Computed values

According to DFT (PBEsol), Ru7Ir in P4/mmm has a net spin moment of 0.48 Bohr magnetons per atom. At the PET-OMat-S (machine-learned potential) level, trigonal Mn2Rh3P in P-3m1, No. 164 (remark: without LO-TO splitting) shows a top zone-centre optical mode of 251 cm-1. According to r2SCAN+rVV10, trigonal HfSnTe4 in P-3m1, No. 164 (at 2 GPa) has a density of states within about 0.4 eV of the Fermi energy of 0.297 states/eV per atom. According to DFT (r2SCAN), tetragonal La2Pd2Sn in P4/mbm, No. 127 has a mean atomic volume of 24.8 Å3/atom.